{"formula": "La5 Lu3 O12", "sg": "No. 6", "xc": "PBEsol", "mean electronic relative permittivity": 5.139, "long-wavelength refractive index (mean over directions)": 2.267}
{"formula": "Sr2OPo", "sg": "P4/nmm", "case": "+4.5% shear strain between [001] and [110]", "xc": "AM05", "mean electronic relative permittivity": 6.103, "long-wavelength refractive index (mean over directions)": 2.470}
{"formula": "thortveitite-type In2Ge2O7", "sg": "C2/m", "xc": "PBEsol", "mean electronic relative permittivity": 3.995, "long-wavelength refractive index (mean over directions)": 1.999}
{"formula": "B1 Mg1 N2 Na1", "sg": "No. 119", "case": "uniaxially strained by -2.25% along [001], zero transverse strain", "xc": "LDA", "mean electronic relative permittivity": 3.087, "long-wavelength refractive index (mean over directions)": 1.757, "birefringence (extraordinary less ordinary index)": 0.233}